Simulation summary

r2SCAN run on Sr2CdO3 [Immm], neutral Sr vacancy, 30-atom cell finished: net spin magnetic moment per cell = 2 Bohr magnetons, max. atomic spin moment ms = 0.274 Bohr magnetons